Computed values

[Ziman's formula (on r2SCAN's electron-phonon coupling, with PBEsol's spin-orbit correction)] rhombohedral Mo3P2Te2 (space group R3m), spin-orbit: if heavy: rise of the phonon-limited resistivity with temperature at 300 K in r2SCAN, with any correction for spin-orbit coupling = 0.389 % per K
[DFT-HSE06] monoclinic (NO2)B2F7 (space group C2): theoretical band gap = 6.09 eV